First-principles data

## reactant complex of the gas-phase oxidative addition Rh(acac)(cod) + CH3OH → RhH(CH3O)(acac)(cod), singlet; acac: acetylacetonate, cod: 1,5-cyclooctadiene
PBE0-D3(BJ)//ωB97X-D3(BJ) results
remark: not checked against measurements
enthalpy at 298 K relative to the separated reactants: -27.4 kJ/mol

## the product complex of the gas-phase ligand exchange SnCl4 + Al(N(CH3)2)3 → Sn(N(CH3)2)Cl3 + Al(N(CH3)2)2Cl, singlet
PW6B95-D3(BJ)//ωB97X-D3(BJ) results
remark: not checked against measurements
enthalpy at 298 K relative to the separated reactants: -195.4 kJ/mol

## pre-reaction complex for the gas-phase abstraction reaction TiBr4 + GeH3 → TiBr3 + GeH3Br, doublet state
PBE0-D3(BJ)//ωB97X-D3(BJ) results
remark: not checked against measurements
enthalpy at 298 K relative to the separated reactants: -6.7 kJ/mol

## reactant complex of the gas-phase protolysis Pt(CH3)2(cod) + H2O2 → Pt(CH3)(OOH)(cod) + CH4, singlet; cod: 1,5-cyclooctadiene
r2SCAN-D4//ωB97X-D3(BJ) results
remark: not checked against measurements
enthalpy at 298 K relative to the separated reactants: -32.7 kJ/mol

## reactant complex of the gas-phase abstraction Rh(MeCp)(chd) + CH3 → Rh(cyclo[C(CH2)CHCHCHCH])(chd) + CH4, doublet; chd: 1,3-cyclohexadiene
PBE0-D3(BJ)//ωB97X-D3(BJ) results
remark: not checked against measurements
enthalpy at 298 K relative to the separated reactants: -3.1 kJ/mol

## the product complex of the gas-phase ligand exchange RhF6 + BCl3 → RhClF5 + BCl2F, quartet
ωB97M-V//ωB97X-D3(BJ) results
remark: not checked against measurements
enthalpy at 298 K relative to the separated reactants: -246.1 kJ/mol

## reactant complex of the gas-phase protolysis NiCp2 + CH3SH → Ni(CH3S)Cp + CpH, multiplicity = 3
PBE0-D3(BJ)//ωB97X-D3(BJ) results
remark: not checked against measurements
enthalpy at 298 K relative to the separated reactants: -10.3 kJ/mol

## reactant complex (RC) of the protolysis Sc(NH2)Cl2(g) + NH3(g) → Sc(NH2)2Cl(g) + HCl(g), in the singlet electronic state
PBE0-D3(BJ)//ωB97X-D3(BJ) results
remark: not checked against measurements
enthalpy at 298 K relative to the separated reactants: -133.3 kJ/mol